{"formula": "Ca2Ag3SbO6", "sg": "C2/m", "xc": "HSE06 hybrid DFT", "enthalpy of formation [eV/atom]": -1.58}
{"formula": "Mg8Zn3GaSe12", "sg": "Cm", "xc": "HSEsol", "volume per atom [Å³ per atom]": 24.9}
{"formula": "trigonal PtS₆Ta₂", "sg": "P3̄m1", "xc": "r2SCAN meta-GGA", "calculated band-gap energy [eV]": 0.00}
{"formula": "Zn16PbSn7Si8P32", "sg": "I-4", "xc": "r2SCANh", "net spin moment [μ_B/atom]": 0.00}
{"formula": "monoclinic LiP₄Si₃Sn", "sg": "C2/m", "xc": "r2SCAN+rVV10", "net spin moment [μ_B/atom]": 0.00}
{"formula": "monoclinic AsLaO₁₁Sr₃Zr₄", "sg": "P2₁", "case": "(110) slab", "xc": "r2SCAN meta-GGA", "remark": "may be polar", "specific surface energy [J/m^2]": 1.23}
{"formula": "cubic Be₄CuPt₃", "sg": "Im3̄m", "xc": "MS2", "volume per atom [Å³ per atom]": 10.8}
{"formula": "orthorhombic AsCs₃Se₃W", "sg": "Pnma", "case": "(011) slab", "xc": "r2SCAN meta-GGA", "remark": "perhaps lowered by a distortion", "specific surface energy [J/m^2]": 0.21}
{"formula": "Y7NiPd2", "sg": "Cmc21", "xc": "BEEF-vdW", "remark": "the magnetic order is undecided", "maximum local magnetic moment [μB]": 0.12, "saturation magnetization [T]": 0.07, "magnitude of the spin polarization at the Fermi level [%]": 15}
{"formula": "orthorhombic Be₂GaN₄P", "sg": "Pnma", "xc": "r2SCAN meta-GGA", "highest hole effective mass in any crystal direction [m₀]": 2.32, "energy separation between the highest and second-highest valence bands at the VBM k-point [eV]": 0.06, "minimum splitting between the top two valence bands near the VBM [eV]": 0.00, "splitting between the spin-up and spin-down valence band maxima [eV]": 0.00}
{"formula": "tetragonal As₁₂CdMg₅Sn₆", "sg": "I4̄", "xc": "r2SCAN meta-GGA", "density ρ [g cm⁻³]": 4.61, "decomposition energy (negative if stable) [meV atom⁻¹]": 13, "energy of cohesion [eV/atom]": 3.02}
{"formula": "orthorhombic O₇STe₂", "sg": "Pmn2₁", "case": "(010) slab", "xc": "r2SCAN+rVV10", "specific surface energy [J/m^2]": 0.38}